Task: estimate the MACE-MPA-0 (machine-learned potential) result for Al2InBAs4 (No. 156).
Answer: ΔEf -0.1 eV atom⁻¹

Q: What does r2SCAN+SOC give for intermetallic SrMgZn2 (No. 166)?
A: The ΔEf is -0.2 eV atom⁻¹.

Q: What does r2SCAN+rVV10 give for lithium sodium iodide (LiNa3I4) (No. 121)?
A: The ΔEf is -1.6 eV atom⁻¹.

Q: What does DFT-PBEsol give for molybdenum ruthenium rhodium silicide (MoRuRhSi) (No. 139)?
A: The ΔEf is -0.5 eV atom⁻¹.

Task: estimate the DFT-PBEsol result for Au2Sr2PAs (No. 187).
Answer: ΔEf -0.9 eV atom⁻¹

Q: What does DFT-PBEsol give for BaSr2Ca3As6 (R32)?
A: The ΔEf is -1.1 eV atom⁻¹.

Q: What does DFT-PBEsol give for BiIn4Sb3S12 (No. 6)?
A: The ΔEf is -0.5 eV atom⁻¹.

Q: What does MS1 give for ZnPb3STe3 (No. 38)?
A: The ΔEf is -0.3 eV atom⁻¹.

Task: estimate the DFT-PBEsol result for intermetallic LaAu2Sn2 (No. 11).
Answer: ΔEf -0.7 eV atom⁻¹

Task: estimate the MS2 result for sodium gallium selenide (NaGaSe2) (No. 164).
Answer: ΔEf -0.8 eV atom⁻¹

Task: estimate the DFT-HSE06 result for Ru2SrSiP (No. 107) (remark: doubtful: it includes the strain energy of another functional's geometry).
Answer: ΔEf -0.9 eV atom⁻¹

Q: What does rVV10 give for SbAsSSe2 (No. 12)?
A: The ΔEf is -0.2 eV atom⁻¹.

Task: estimate the PBEsol+D3(BJ) result for In4Al2PSb5 (P3m1).
Answer: ΔEf 0.0 eV atom⁻¹

Task: estimate the DFT (LDA) result for In2ZnCu2Se3S2 (No. 8) (remark: doubtful: it includes the strain energy of another functional's geometry).
Answer: ΔEf -0.5 eV atom⁻¹

Task: estimate the PET-OMat-S (machine-learned potential) result for BaZnGa (P63/mmc).
Answer: ΔEf -0.3 eV atom⁻¹

Q: What does DFT-r2SCAN give for Al3GaAs3P (No. 25)?
A: The ΔEf is -0.6 eV atom⁻¹.

Q: What does DFT-HSE06 give for InLiSeS (No. 24)?
A: The ΔEf is -1.0 eV atom⁻¹.

Task: estimate the DFT-PBEsol result for lithium nickel silicide (Li2Ni3Si) (No. 166).
Answer: ΔEf -0.3 eV atom⁻¹

Task: estimate the DFT-r2SCAN result for TaLa2NaS3O3 (No. 7).
Answer: ΔEf -2.6 eV atom⁻¹

Q: What does rev-vdW-DF2 give for CaAg3Ga2 (Cmmm)?
A: The ΔEf is -0.2 eV atom⁻¹.

Task: estimate the PET-OMAD-S (machine-learned potential) result for Zn2PtPdIr2Ca4 (No. 8).
Answer: ΔEf -0.6 eV atom⁻¹

Task: estimate the DFT-r2SCAN result for Sc2PdAg (P4/mmm).
Answer: ΔEf -0.6 eV atom⁻¹

Task: estimate the rSCAN result for potassium beryllium antimonide (KBeSb) (No. 187) (remark: doubtful: it includes the strain energy of another functional's geometry).
Answer: ΔEf -0.4 eV atom⁻¹

Task: estimate the PET-OMAD-S (machine-learned potential) result for CSi3 (No. 8).
Answer: ΔEf 0.1 eV atom⁻¹